[GGA-PBEsol] Al3GaN2As2 (Fmm2): mean distance from Al to its 2 nearest neighbours = 1.968 Å
[GGA-PBE] GaInAl₂N₂As₂ (#35): mean distance from Al to its 2 nearest neighbours = 1.922 Å